MoAu5 (P2/m); SevenNet-l3i5 (machine-learned potential); formation energy 0.21 eV/atom
Cu5Ge (C2/m); PET-MAD-S 1.6 (machine-learned potential); volume 12.1 Å³/atom